DFT results

Q: What does r2SCAN+rVV10 give for bismuth indium gallium sulfide (BiIn2GaS6) [No. 15]?
A: The mean Bader basin volume (Bi) is 23.2 Å³, the mean Bader basin volume (In) is 17.6 Å³, the mean Bader basin volume (Ga) is 13.2 Å³ and the mean Bader basin volume (S) is 29.7 Å³.

Q: What does DFT-r2SCAN give for calcium yttrium copper arsenide (CaYCuAs2) [No. 186]?
A: The mean Bader basin volume (Ca) is 14.0 Å³, the mean Bader basin volume (Y) is 15.5 Å³, the mean Bader basin volume (Cu) is 16.2 Å³ and the mean Bader basin volume (As) is 32.0 Å³.

Q: What does DFT-r2SCAN give for Nb12RhPt3 [Pmmm]?
A: The mean Bader basin volume (Nb) is 15.4 Å³, the mean Bader basin volume (Rh) is 21.3 Å³ and the mean Bader basin volume (Pt) is 23.3 Å³.

Task: estimate the DFT-r2SCAN result for intermetallic Mg3RhPt2 [No. 164].
Answer: mean Bader basin volume (Mg) 5.0 Å³, mean Bader basin volume (Rh) 22.9 Å³ and mean Bader basin volume (Pt) 26.3 Å³

Q: What does DFT-r2SCAN give for NaLi2AsS4 [No. 121]?
A: The mean Bader basin volume (Na) is 10.4 Å³, the mean Bader basin volume (Li) is 3.8 Å³, the mean Bader basin volume (As) is 13.9 Å³ and the mean Bader basin volume (S) is 34.1 Å³.

Task: estimate the r2SCAN+U+rVV10 result for VNICl3 [No. 2].
Answer: mean Bader basin volume (V) 8.1 Å³, mean Bader basin volume (N) 15.5 Å³, mean Bader basin volume (I) 41.5 Å³ and mean Bader basin volume (Cl) 28.3 Å³

Q: What does DFT-r2SCAN give for intermetallic TiCrNi6 [No. 187]?
A: The mean Bader basin volume (Ti) is 8.8 Å³, the mean Bader basin volume (Cr) is 9.8 Å³ and the mean Bader basin volume (Ni) is 11.8 Å³.

Task: estimate the r2SCAN+rVV10 result for lanthanum tin arsenide (La4SnAs2) [No. 122].
Answer: mean Bader basin volume (La) 25.0 Å³, mean Bader basin volume (Sn) 40.1 Å³ and mean Bader basin volume (As) 33.9 Å³

Task: estimate the DFT-r2SCAN result for intermetallic La3IrPt2Sn3 [No. 189].
Answer: mean Bader basin volume (La) 21.2 Å³, mean Bader basin volume (Ir) 24.5 Å³, mean Bader basin volume (Pt) 27.6 Å³ and mean Bader basin volume (Sn) 23.1 Å³

Task: estimate the r2SCAN+U result for NbMoO4 [Cmmm].
Answer: mean Bader basin volume (Nb) 9.1 Å³, mean Bader basin volume (Mo) 12.2 Å³ and mean Bader basin volume (O) 12.6 Å³

Task: estimate the DFT-r2SCAN result for intermetallic Sr2Ca3Mg [No. 65].
Answer: mean Bader basin volume (Sr) 35.1 Å³, mean Bader basin volume (Ca) 39.4 Å³ and mean Bader basin volume (Mg) 71.5 Å³

Task: estimate the DFT-r2SCAN result for nickel platinum phosphide (NiPtP) [No. 11].
Answer: mean Bader basin volume (Ni) 9.9 Å³, mean Bader basin volume (Pt) 17.0 Å³ and mean Bader basin volume (P) 12.5 Å³